First-principles data

Compound & Space group & System & Theory & Remark & Result \\
\hline
clean Al(111) surface & - & Cl atom (bonded to Si, and to Al of the surface; one of 2 alike) of intact adsorbed SiHCl3, coverage 0.91 per nm² & r²SCAN+rVV10 & partly dissociated, with a bond stretched by over 18%; at best metastable, as a reacted form is lower & bond length Cl-Si 2.50 Å; bond length Cl-Al (to the surface) 2.31 Å; height above the adsorbate-free surface's top heavy atom 2.5 Å \\
HfO$_{2}$ (amorphous, 6.7 surface F per nm²) & - & surface Hf atom (bonded to 6 O, and to Cl of the adsorbate; 3.9 Å below the adsorbate-free surface's top heavy atom) beside intact adsorbed ZrCl4, coverage 0.84 per nm² & HSE06 ΔSCF on r²SCAN+rVV10 geometries & its lab check passed, but had no case like this; one small patch, and a learned potential made the glass; the surface is metastable, as it has a lower form; a bond of the surface opens; less sure for a transition metal in a compound & core-level Hf 4f7/2 binding-energy shift (relative to the substrate's own line) 0.58 eV \\
F-decorated V_O near the interface between the (100) face of orthorhombic Hf$_{0.5}$Zr$_{0.5}$O$_{2}$ and amorphous SiO$_{2}$ & - & 5.7 Å into the amorphous SiO2 from interface 1 & DFT (r2SCAN) & one site in one model; not checked against measurements & binding energy (positive if bound) relative to interstitial F 5.9 Å into the amorphous SiO2 (Fermi level at the CBM of orthorhombic Hf0.5Zr0.5O2) 0.24 eV \\
AlH(CH$_{3}$)$_{2}$Cl adspecies on the Al termination of Ni$_{2}$Al$_{3}$(10-11) & - & - & RPBE//rev-vdW-DF2 & the same calculation in rev-vdW-DF2 missed its lab check & formation energy (against Al(s), CH4(g), HCl(g) and H2(g)) -1.06 eV \\
gaseous Ge(hmds)(OH) & - & name: (bis(trimethylsilyl)amido)(hydroxo)germanium & ωB97M-V//ωB97X-D3(BJ) & - & N 2p share of the orbital emptied by vertical ionization 31 %; Ge 4p share of the orbital emptied by vertical ionization 19 %; Ge 4s share of the orbital emptied by vertical ionization 17 %; C 2p share of the orbital emptied by vertical ionization 12 %; O 2p share of the orbital emptied by vertical ionization 12 %; root-mean-square radius of the orbital emptied by vertical ionization 2.2 Å \\
SiO$_{2}$/4H-SiC(11-20) & - & C atom (bonded to 1 C at 1.57 Å and 3 Si at 1.93 to 1.95 Å; 1.7 Å from the defect's centre; 3.9 Å into the 4H-SiC from the interface) at a Si vacancy (charge +1; spin moment 1 μB; 5.3 Å into the 4H-SiC from the interface) in a stack & hybrid DFT (HSE06) & one small model of the interface; atoms move off their sites & intrinsic-atomic-orbital (IAO) charge of C (ground state) -0.74 e \\
cleavage reaction N$_{2}$H$_{4}$(a) → 2 NH$_{2}$(a) on the PF$_{3}$-covered Rh(111) facet (3.0 PF$_{3}$ per square nanometre) & - & 1.01 nm² cell & RPBE//rev-vdW-DF2 & not checked against measurements & reaction energy (each species adsorbed separately) -1.13 eV \\
lone Y ad-atom on Pd(111) & - & - & transition-state theory on PBEsol & the same calculation in r2SCAN+rVV10 missed its lab check on barriers; only a scale, as the barrier is under 3 kT & rate per path of hopping in the easiest direction (250 °C) 1.4e+11 s⁻¹; rate per path of hopping in the easiest direction (400 °C) 2.5e+11 s⁻¹ \\
amorphous In-Zn oxide (In:Zn = 1:1) & - & In atom (neighbours O at 2.15, 2.19, 2.20, 2.24 and 2.28 Å; H at 1.91 Å; nearest metal Zn at 3.14 Å; 1.91 Å from the defect) at an O vacancy holding two H (charge +2; as one H on metal and a hydroxyl; the missing O was bonded to 3 In; nearest metals In at 1.9 Å, In at 2.3 Å, In at 2.7 Å, Zn at 3.3 Å and Zn at 3.4 Å) & DFT (r2SCAN) & not checked against measurements; a learned potential made the glass; includes a lasting rearrangement of the glass; without the cell's charged background, about 0.2 eV higher per unit of positive charge; with the core hole its sign may differ & initial-state In 1s binding-energy shift (relative to its element's mean in the defect-free film) 0.31 eV; initial-state In 1s binding-energy shift (relative to the same atom without the defect) 0.44 eV \\
amorphous Zr2Al2O7 & - & one H2 molecule & r²SCAN on r²SCAN+rVV10 geometries & not checked against measurements; a learned potential made the glass; for the intact gas, which may also react with the glass & solution energy at the lowest site (from the free gas, negative if bound, median over 5 cells) 0.25 eV \\
α-cristobalite SiO$_{2}$(101) surface with 4.9 single silanol groups/nm² & - & reaction O-Si(SiCl3)Cl2* + N2H4 → O-Si(SiCl3)Cl(NHNH2)* + HCl (co-reactant's ligand exchange; following O-H* + Si2Cl6 → O-Si(SiCl3)Cl2* + HCl; the grafted Si is bonded to one O of the surface; SiCl3 = trichlorosilyl), 1.63 nm² cell & r²SCAN+rVV10 & - & highest occupied level of the slab (before the step, relative to vacuum) -7.78 eV; lowest unoccupied level of the slab (before the step, relative to vacuum) -1.76 eV; highest occupied level of the slab (after the step, with any gaseous product gone, relative to vacuum) -6.72 eV; lowest unoccupied level of the slab (after the step, with any gaseous product gone, relative to vacuum) -1.49 eV \\
aluminum arsenide (AlAs) & F-43m & Al vacancy at the Al-core 30° Shockley partial, Burgers vector 1/6⟨112⟩, line along ⟨110⟩, glide plane (111), core structure: glide set, with its core atoms paired along the line, one defect per 16.1 Å of line & DFT (r2SCAN) & this method missed its lab check in Si; the core shifts or is rebuilt, so it depends on the defects' spacing & binding energy to the dislocation (positive if they attract, charge 0) 2.76 eV \\
glassy HfAl$_{2}$O$_{5}$ & - & reaction Hf-O + HCl → Hf-Cl + H-O of one molecule with one Hf-O bond, at one 2.07 Å bond picked as typical, with the attacked Hf bonded to 7 O, and the leaving O to 1 Al and 2 Hf at angles of 109° and 114° to the bond & r²SCAN+rVV10 & a learned potential made the glass; other bonds change too; the molecule falls apart with no barrier; the attacked bond doesn't fully break & zero-point correction to the reaction energy (from the free gas and the empty glass) 0.17 eV \\
acetylacetone (enol) adsorbed on GaN(10-10), with one OH on each top Ga and one H on each top N & - & coverage 1.01 per nm², intact & r²SCAN+rVV10 & - & net Bader charge on the adsorbate 0.01 e; vacuum level shift on adsorption -0.74 eV \\
amorphous In-Ga-O with In:Ga = 2:1 & - & In atom (neighbours O at 2.10, 2.10, 2.12, 2.24 and 2.26 Å; nearest metal Ga at 3.18 Å; 2.59 Å from the defect) at interstitial H (charge +1; as a hydroxyl; nearest metals In at 2.6 Å, In at 2.6 Å, In at 2.8 Å, Ga at 2.8 Å and Ga at 3.0 Å) & LAK on r²SCAN geometries & such values missed their lab check, which had only other elements; a learned potential made the glass & quadrupole coupling C_Q of ¹¹⁵In -215 MHz; field-gradient asymmetry η 0.23 \\
Al3Zr & I4/mmm & free-standing 0.42 nm thick (110) film, D023 structure, 3 atomic layers, both faces Al-terminated, 300 K, current along [1-1-1] & RPBE on rescaled r²SCAN geometries & not checked against measurements; partly reconstructed from the ideal cut & ballistic conductance per width (Fermi level shifted by -0.2 eV) 2.45 G₀/nm; ballistic conductance per width (Fermi level shifted by -0.1 eV) 2.28 G₀/nm; ballistic conductance per width (Fermi level shifted by +0.1 eV) 1.64 G₀/nm; ballistic conductance per width (Fermi level shifted by +0.2 eV) 1.54 G₀/nm \\
monolayer boron phosphide on a polar monolayer of CuInP2Se6 & - & 2×2 on 1×1 cells, the polar layer strained to fit, as the polar layer's dipole switches from away from boron phosphide to toward it & rev-vdW-DF2 & not checked against measurements; sensitive to the choice of valence shells & change in energy -1.38 meV/Å² \\
GaAlAs$_{2}$:C (P-4m2, [C] = 6.8×10²⁰ cm⁻³, 6.25% of Ga sites) & - & ordered alloy, periodic array of neutral dopants, at the undoped r2SCAN lattice, no spin-orbit coupling & LAK on r²SCAN geometries & not checked against measurements; one dopant per cell can't show mixed charge states & number of free carriers per dopant in the host's bands 0.00 \\
elementary step MoO$_{2}$I$_{2}$* → MoO$_{2}$I* + I* on Al-covered Mo(321) with 5.4 preadsorbed Al atoms per nm² & - & 1.11 nm² cell & harmonic transition-state theory on rev-vdW-DF2 & this method missed its lab check on clean surfaces' barriers; may be too fast, as any rise to the separated fragments isn't counted & log10 of the reaction probability per collision from the gas (300 °C) 0.0 \\
palladium silicide (Pd$_{2}$Si) & P-62m & Nb in solid solution, rich limits set by the pure elements or spontaneous vacancies, ignoring other compounds & optB86b-vdW on r²SCAN geometries & the same calculation in r2SCAN missed its lab check & equilibrium activation energy of diffusion by Pd vacancies, from its most stable site (Pd-rich) 4.27 eV; equilibrium activation energy of diffusion by Pd vacancies, from its most stable site (Si-rich) 2.31 eV \\
Mo3Si & Pm-3n & randomly placed F atoms on Mo sites, 6.2 per 100 lattice sites, or 8% of the Mo sites & DFT (PBEsol) & many defects may have changed form on relaxing & density of states at the Fermi level 0.52 states/(eV atom) \\
the reaction CH2CHCH* → CH2CCH* + H* on Al/Rh-terminated RhAl(110) precovered with 5.9 Al(CH3) per nm² & - & 1.01 nm² cell & optB88-vdW//rev-vdW-DF2 & not checked against measurements; the layer rearranges into a higher form than its reference, and a lower one may exist; an adsorbed state may be short-lived & reaction energy (each species adsorbed separately) 0.49 eV \\
reaction Ir(MeCp)(cod)* → Ir(MeCp)* + cod* on Ir(111) precovered with 0.6 (MeCp) per nm² & - & 1.61 nm² cell, cod: 1,5-cyclooctadiene & RPBE//rev-vdW-DF2 & DFT didn't follow the whole path; the reactant is unbound in this method, so this means little & activation barrier from the adsorbed reactant 2.53 eV \\
a-InGaZnO (In:Ga:Zn = 10:1:1) & - & O atom (bonded to 4 In; 3.74 Å from the defect) at interstitial H (charge -1; as H on metal; nearest metals In at 1.7 Å, Zn at 2.2 Å, Ga at 3.0 Å, In at 3.1 Å and In at 3.5 Å) & LAK on r²SCAN geometries & such values missed their lab check; a learned potential made the glass; usually not the lowest form at this charge; includes a lasting rearrangement of the glass & quadrupole coupling C_Q of ¹⁷O 2.03 MHz \\
magnesium oxide (MgO) & - & Na$_{\mathrm{Mg}}$, charge 0, spin 1/2, about Cs symmetry, nucleus: O with 6 Mg at 2.08 to 2.12 Å, 2.92 Å from the atom with the most spin & hybrid DFT (HSE06) & HSE06, which gave the structure, may spread the hole too far; its structure isn't quite that of the measured centre & isotropic ¹⁷O hyperfine coupling a -1.00 MHz; axial ¹⁷O hyperfine coupling b (A∥ = a + 2b) -4.72 MHz; quadrupole coupling eQVzz/h of ¹⁷O -0.55 MHz; field-gradient asymmetry η 0.47; net spin on the atom (in its Voronoi cell) 0.026 electrons; net p spin on the atom (in its PAW sphere) 0.024 electrons \\
a-InGaZnO (In:Ga:Zn = 1:4:1) & - & O atom (bonded to 2 Ga and 1 Zn; 3.68 Å from the defect) at interstitial H (charge +1; as a hydroxyl; nearest metals Ga at 2.3 Å, Zn at 2.3 Å, Ga at 2.4 Å, Ga at 2.5 Å and In at 2.8 Å) & LAK on r²SCAN geometries & such values missed their lab check; a learned potential made the glass & quadrupole coupling C_Q of ¹⁷O 5.38 MHz \\
single Cu adatom at a close-packed step of Nb(110) & - & - & transition-state theory on r²SCAN+rVV10 with PBEsol's prefactor & this method missed its lab check on barriers; the program warned about an electronic state; the slab's magnetism may be an artefact & rate per path of descending the step by a hop (25 °C) 18 s⁻¹; rate per path of descending the step by a hop (100 °C) 2800 s⁻¹; rate per path of descending the step by a hop (250 °C) 910000 s⁻¹; rate per path of descending the step by a hop (400 °C) 2.3e+07 s⁻¹ \\
alpha-Al$_{2}$O$_{3}$ & R-3c & C$_{\mathrm{O}}$-C$_{\mathrm{O}}$ complex, charge +1, spin 1/2, about C1 symmetry, nucleus: Al with 5 O at 1.83 to 2.06 Å and 1 C at 2.09 Å, 2.09 Å from the atom with the most spin & hybrid DFT (HSE06) & the isotropic part lacks core polarization & principal ²⁷Al hyperfine value (smallest in size) 124 MHz; principal ²⁷Al hyperfine value (middle in size) 124 MHz; principal ²⁷Al hyperfine value (largest in size) 157 MHz \\
diamond cubic Si & Fd-3m & Ga on Si's site next to interstitial Co, charge 0, spin 1, about C3v symmetry, nucleus: Si with 4 Si at 2.35 to 2.36 Å, 4.55 Å from the atom with the most spin, mean of 3 alike & PBEsol on HSE06 geometries & the isotropic part lacks core polarization & isotropic ²⁹Si hyperfine coupling a -2.48 MHz; axial ²⁹Si hyperfine coupling b (A∥ = a + 2b) -0.68 MHz \\
beta-Ga$_{2}$O$_{3}$ & - & C$_{\mathrm{O}}$-H$_{\mathrm{i}}$ complex, on the O site with 3 Ga neighbours at a mean 1.91 Å, net spin 0 μB at charge +1 and 1 μB at charge 0, in a metastable form at charge +1 & DD-r²SCAN & a lower electronic state was found; one charge is never the lowest (negative U); such values missed their lab check & relaxation energy (charge +1, from the geometry of charge 0) 2.59 eV \\
Si vacancy close to the SiO$_{2}$/strained Si$_{0.5}$Ge$_{0.5}$(001) interface (in-plane lattice constant of Si) & - & 4.9 Å into the Si0.5Ge0.5 from interface 1, at a site bonded to 2 Ge + 2 Si & hybrid DFT (HSE06) & one site in one model; a nearby site is lower; a lower state of another sort isn't counted; this method missed its lab check; includes rebonding & vertical level above valence band of Si0.5Ge0.5 (charge -1 to -2) 0.68 eV; relaxation energy after the vertical transition (charge -1 to -2) 0.22 eV; vertical level above valence band of Si0.5Ge0.5 (charge -2 to -1) 0.20 eV; relaxation energy after the vertical transition (charge -2 to -1) 0.27 eV; mass-weighted displacement ΔQ between the charge states (-1/-2) 6.1 amu^½ Å \\
gaseous Zr(SiMe3)Cl3 & - & name: trichloro(trimethylsilyl)zirconium & binary-encounter-Bethe (BEB) theory on G0W0 levels//ωB97X-D3(BJ) & not checked against measurements & peak total electron-impact ionization cross section 28.1 Å²; electron energy at the peak of the ionization cross section 68 eV \\